Computed values

CH2CHCCCHCHC* + O* → CHCHCCCHCHC* + OH* step on the (100) surface of Ir | harmonic transition-state theory on RPBE//rev-vdW-DF2 | log10 of the forward rate constant in s⁻¹ (200 °C, per site at unit coverages) 1.6 | log10 of the forward rate constant in s⁻¹ (300 °C, per site at unit coverages) 3.6 | log10 of the forward rate constant in s⁻¹ (400 °C, per site at unit coverages) 4.9 | log10 of the backward rate constant in s⁻¹ (300 °C, per site at unit coverages) 1.2
the reaction Rh(CH3)(CO)2* → Rh(CO)2* + CH3* on Rh(100) | harmonic transition-state theory on rev-vdW-DF2 (remark: this method missed its lab check on barriers) | log10 of the forward rate constant in s⁻¹ (200 °C) 12.3 | log10 of the forward rate constant in s⁻¹ (300 °C) 12.4 | log10 of the forward rate constant in s⁻¹ (400 °C) 12.4 | log10 of the backward rate constant in s⁻¹ (300 °C, per site at unit coverages) 10.5